With DFT (r2SCAN), we obtain for orthorhombic BeNa$_{2}$B$_{2}$O$_{5}$ (space group Fdd2) a theoretical band gap of 5.25 eV.
With DFT (r2SCAN), we obtain for MnPdF6 (space group R-3) a theoretical least direct gap of 1.88 eV.
Calculations on tetragonal Co$_{2}$MnGe$_{2}$ (space group I4/mmm) with DFT-PBE yield an energy of formation of 0.05 eV per atom.
Calculations on tetragonal lithium manganese orthosilicate (space group I$\bar{4}$2m) with DFT (r2SCAN) yield a bulk modulus of 100 GPa.
With DFT (r2SCAN), we obtain for LiBeH3 (space group Cc) a theoretical least direct gap of 5.00 eV.
With r²SCAN+rVV10, we obtain for tetragonal Zn$_{6}$Rb$_{3}$Ge$_{2}$Sb$_{4}$ (space group I4/mmm) a net moment of 0.00 μB per atom.
With r²SCAN+rVV10, we obtain for open-framework Si (Si24) (space group Cmcm) an energy of formation of 0.12 eV per atom.
Calculations on tetragonal MnNiTl$_{2}$Cl$_{6}$ (space group P4/mmm) with r²SCAN+U fit to orders yield a magnon bandwidth by the fit to orders of 116 meV, a Curie-Weiss temperature by the fit to orders of -251 K, a magnon speed by the fit to orders of 14.1 km/s and a mean-field Néel temperature by the fit to orders of 366 K.
Calculations on CsAgCd2I6 (space group P21) with r²SCAN+rVV10 yield a theoretical least direct gap of 2.35 eV.
With the learned potential PET-OMATPES, at its own relaxed structure and not DFT's, we obtain for Ta3Mn3BP2 (space group P-62m) a volume in a learned potential, at its own relaxed structure of 12.58 Å³ per atom, a formation energy in a learned potential, at its own relaxed structures of -0.689 eV per atom and an energy above rivals in a learned potential, at its own relaxed structures of 47 meV per atom.
With DFT-PBE, we obtain for hexagonal SnCuEr (space group P6$_{3}$mc) a volume of 21.3 Å³ per atom.
Calculations on orthorhombic PtRb$_{2}$P$_{2}$ (space group Cmcm) with DFT-PBE yield a net moment of 0.00 μB per atom.
Calculations on orthorhombic PdMg$_{2}$Gd (space group Cmcm) with DFT-PBE yield a volume of 22.6 Å³ per atom.
Calculations on BaMn2SbP (space group I4mm) with DFT (r2SCAN) yield a net moment of 0.00 μB per atom.
With DFT (r2SCAN), we obtain for orthorhombic RhSbTe (space group Pmn2$_{1}$) a volume of 23.1 Å³ per atom.
With r²SCAN+rVV10, we obtain for Br1 I2 Pd1 (space group Cc, #9) a density of 5.99 g/cm³, an energy above competing phases of 6 meV/atom and a cohesive energy of 2.47 eV/atom.
Calculations on Mn7Sb8 (space group P-3m1) with r²SCAN+rVV10 yield a density of 6.86 g/cm³, an energy above competing phases of 29 meV/atom, a cohesive energy of 3.30 eV/atom and a states at Fermi level of 0.43 per eV per atom.
Calculations on cubic ZnTi$_{6}$Ge (space group Pm$\bar{3}$) with DFT (r2SCAN) yield an energy of formation of -0.28 eV per atom.
Calculations on triclinic PdS$_{2}$Br$_{6}$ (space group P$\bar{1}$) with r²SCAN+rVV10 yield a density of 4.24 g/cm³, an energy above competing phases of 20 meV/atom and a cohesive energy of 2.33 eV/atom.
With DFT (r2SCAN), we obtain for tetragonal VTiRb$_{2}$F$_{11}$ (space group I4mm) (NSP calculation) an energy of formation of -3.28 eV per atom.
Calculations on tetragonal spinel copper manganite with DFT (r2SCAN) yield a largest atomic moment of 2.98 μB, a magnetisation of 0.00 T, a size of the spin polarisation at Fermi level of 0.0 % and a lead of parallel spins over the best other order of -8 meV per magnetic atom.
With DFT (r2SCAN), we obtain for orthorhombic AlHg$_{2}$CsS$_{4}$ (space group C222$_{1}$) an energy of formation of -0.83 eV per atom.
Calculations on orthorhombic Ti$_{3}$K$_{2}$F$_{11}$ (space group Amm2) with r²SCAN+U yield a theoretical least direct gap of 1.84 eV.
Calculations on cubic YCmBr$_{6}$ (space group Pn$\bar{3}$) with r²SCAN+rVV10 yield an energy of formation of -2.01 eV per atom.